compound & space group & case & functional & remark & result \\
\hline
scandium cobalt silicide (Sc₂Co₃Si) & P6₃/mmc & (10-10) slab, 8.6 Å thin film & PBEsol+DMFT & - & largest paramagnetic-state d-shell local moment at long times 0.444 μB; maximum instantaneous local moment of a d shell 1.436 μB; quasiparticle mass enhancement 1.413 \\
Ti3Au5 & P4/mmm & - & PBEsol+DMFT & - & largest paramagnetic-state d-shell local moment at long times 0.435 μB; maximum instantaneous local moment of a d shell 1.700 μB \\
barium calcium iron oxide (Ba₃CaFe₂O₉) & P-3m1 & Al atom occupying a Fe lattice site, sublattice concentration 1/4 & PBEsol+DMFT & - & largest paramagnetic-state d-shell local moment at long times 2.893 μB; maximum instantaneous local moment of a d shell 3.159 μB \\
Mo₃Se₃I & R-3 & - & PBEsol+DMFT & - & largest paramagnetic-state d-shell local moment at long times 0.179 μB; maximum instantaneous local moment of a d shell 1.724 μB \\
nickel vanadium oxide (NiVO₄) & C2/c & neutral vacancy on the O sublattice (3-fold site), 36-atom host supercell & PBEsol+DMFT & - & largest paramagnetic-state d-shell local moment at long times 1.649 μB; maximum instantaneous local moment of a d shell 1.770 μB \\
vanadium iron phosphide (VFeP) & Pnma & - & PBEsol+DMFT & - & largest paramagnetic-state d-shell local moment at long times 0.241 μB; maximum instantaneous local moment of a d shell 1.862 μB; quasiparticle mass enhancement 1.337 \\
titanium cobalt selenide (TiCo₂Se₃) & P2₁/m & neutral vacancy on the Ti sublattice, 24-atom host supercell & PBEsol+DMFT & - & largest paramagnetic-state d-shell local moment at long times 1.550 μB; maximum instantaneous local moment of a d shell 1.868 μB \\
Ta-Mn compound Ta₃Mn & Pm-3n & neutral vacancy on the Mn sublattice, 32-atom host supercell & PBEsol+DMFT & - & largest paramagnetic-state d-shell local moment at long times 0.822 μB; maximum instantaneous local moment of a d shell 2.251 μB \\
niobium manganese silicide (Nb₃Mn₈Si) & P3m1 & neutral vacancy on the Nb sublattice (next to 12 Mn, 3 Nb and 1 Si), 36-atom host supercell & PBEsol+DMFT & - & largest paramagnetic-state d-shell local moment at long times 1.437 μB; maximum instantaneous local moment of a d shell 2.471 μB \\
γ-manganese dioxide & C2/m & (001) slab, 10.5 Å thin film & PBEsol+DMFT & not the ground state & largest paramagnetic-state d-shell local moment at long times 2.912 μB; maximum instantaneous local moment of a d shell 3.117 μB \\
NaSrRhF6 & P312 & - & PBEsol+DMFT & - & largest paramagnetic-state d-shell local moment at long times 0.000 μB; maximum instantaneous local moment of a d shell 0.780 μB \\
nickel gold telluride (NiAuTe₄) & P2/m & Al atom occupying an Au lattice site, sublattice concentration 1/4 & PBEsol+DMFT & - & largest paramagnetic-state d-shell local moment at long times 0.120 μB; maximum instantaneous local moment of a d shell 1.021 μB \\